Calculated properties

SrPu₂O₈ (space group C2/m)
functional: r²SCAN shifted to the HSE06 gap
calculated onset above band gap: 0.00 eV
onset of direct absorption at 10 per μm: 3.00 eV
direct absorption at 589 nm: 0.00 per μm
efficiency of an ideal solar cell 0.5 μm thick by direct absorption: 8.2 %

C18H9F4NO2 (space group P-1)
functional: r²SCAN+rVV10 shifted to the HSE06 gap
calculated onset above band gap: 0.03 eV
onset of direct absorption at 10 per μm: 3.75 eV
direct absorption at 589 nm: 0.00 per μm
efficiency of an ideal solar cell 0.5 μm thick by direct absorption: 7.6 %

Tl2NiPd3Se6 (space group P-3m1)
functional: r²SCAN shifted to the HSE06 gap
calculated onset above band gap: 0.02 eV
onset of direct absorption at 10 per μm: 1.07 eV
direct absorption at 589 nm: 56 per μm
efficiency of an ideal solar cell 0.5 μm thick by direct absorption: 16.0 %

Mn₂Fe₃Cr(PO₄)₆ (space group P1)
functional: r²SCAN+U shifted to the HSE06 gap
calculated onset above band gap: 0.00 eV
onset of direct absorption at 10 per μm: 1.36 eV
direct absorption at 589 nm: 14 per μm
efficiency of an ideal solar cell 0.5 μm thick by direct absorption: 33.1 %

Ca₆N₃IF₂ (space group P3̄m1)
functional: r²SCAN shifted to the HSE06 gap with spin–orbit coupling
calculated onset above band gap: 0.64 eV
onset of direct absorption at 10 per μm: 3.55 eV
direct absorption at 589 nm: 0.00 per μm
efficiency of an ideal solar cell 0.5 μm thick by direct absorption: 4.3 %

C₇H₄OBr₂ (space group P2₁/m)
functional: r²SCAN+rVV10 shifted to the HSE06 gap
calculated onset above band gap: 0.48 eV
onset of direct absorption at 10 per μm: 3.24 eV
direct absorption at 589 nm: 0.00 per μm
efficiency of an ideal solar cell 0.5 μm thick by direct absorption: 3.9 %

Cs₂SnP₂Se₆ (space group P2₁/c)
functional: r²SCAN+rVV10 shifted to the HSE06 gap
calculated onset above band gap: 0.08 eV
onset of direct absorption at 10 per μm: 3.01 eV
direct absorption at 589 nm: 0.00 per μm
efficiency of an ideal solar cell 0.5 μm thick by direct absorption: 7.3 %

SrMo₃O₆(PO₄)₂ (space group P2₁/m)
functional: r²SCAN+U shifted to the HSE06 gap
calculated onset above band gap: 0.34 eV
onset of direct absorption at 10 per μm: 3.51 eV
direct absorption at 589 nm: 0.00 per μm
efficiency of an ideal solar cell 0.5 μm thick by direct absorption: 8.0 %

MgCdTe₂ (space group P3m1)
functional: r²SCAN shifted to the HSE06 gap with spin–orbit coupling
calculated onset above band gap: 0.17 eV
onset of direct absorption at 10 per μm: 2.57 eV
direct absorption at 589 nm: 2.7 per μm
efficiency of an ideal solar cell 0.5 μm thick by direct absorption: 24.5 %

SrCaMgBi2 (space group Cmc21)
functional: r²SCAN shifted to the HSE06 gap with spin–orbit coupling
calculated onset above band gap: 0.50 eV
onset of direct absorption at 10 per μm: 1.71 eV
direct absorption at 589 nm: 23 per μm
efficiency of an ideal solar cell 0.5 μm thick by direct absorption: 1.4 %

Na₂Au₂ThTe₄ (space group C2/m)
functional: r²SCAN+rVV10 shifted to the HSE06 gap
calculated onset above band gap: 0.54 eV
onset of direct absorption at 10 per μm: 1.93 eV
direct absorption at 589 nm: 11 per μm
efficiency of an ideal solar cell 0.5 μm thick by direct absorption: 11.0 %

Hf2RuPdBi2 (space group I-42d)
functional: r²SCAN shifted to the HSE06 gap
calculated onset above band gap: 0.06 eV
onset of direct absorption at 10 per μm: 1.58 eV
direct absorption at 589 nm: 24 per μm
efficiency of an ideal solar cell 0.5 μm thick by direct absorption: 16.3 %

Cs₂Co₂PaO₆ (space group P2₁/m)
functional: r²SCAN+U shifted to the HSE06 gap
calculated onset above band gap: 0.53 eV
onset of direct absorption at 10 per μm: 3.87 eV
direct absorption at 589 nm: 0.00 per μm
efficiency of an ideal solar cell 0.5 μm thick by direct absorption: 4.2 %

LaPtI (space group P-3m1)
functional: r²SCAN+rVV10 shifted to the HSE06 gap
calculated onset above band gap: 0.15 eV
onset of direct absorption at 10 per μm: 1.58 eV
direct absorption at 589 nm: 50 per μm
efficiency of an ideal solar cell 0.5 μm thick by direct absorption: 27.8 %

Cs₄ScPu₃S₈ (space group R3̄m)
functional: r²SCAN+rVV10 shifted to the HSE06 gap
calculated onset above band gap: 0.00 eV
onset of direct absorption at 10 per μm: 2.18 eV
direct absorption at 589 nm: 4.1 per μm
efficiency of an ideal solar cell 0.5 μm thick by direct absorption: 22.3 %

Na₃Sc₂PuSe₆ (space group C2/m)
functional: r²SCAN shifted to the HSE06 gap
calculated onset above band gap: 0.74 eV
onset of direct absorption at 10 per μm: 3.41 eV
direct absorption at 589 nm: 0.00 per μm
efficiency of an ideal solar cell 0.5 μm thick by direct absorption: 6.1 %